Simulation summary

According to r2SCAN+rVV10, defect chalcopyrite ZnIn₂Te₄(001) on cubic ZnGa₂O₄(100), coincidence cell 2 has a shortest distance across of 2.14 Å and an interface dipole of -1.27 eV.

At the r2SCAN+rVV10 level, cubic CaS(100) on cubic Si(100) shows a shortest distance across of 2.34 Å and an interface dipole of -2.22 eV.